{"formula": "tetragonal Sn2GeSiAs4", "sg": "I-42m", "xc": "DFT (PBEsol)", "remark": "doubtful: it relaxed to a cell whose proportions differ from the given one's by over 8%", "formation energy [eV per atom]": 0.1}
{"formula": "monoclinic SnNa2Cl5F", "sg": "Cm", "xc": "HSE06 hybrid DFT", "mean electron effective mass [electron masses]": 0.59}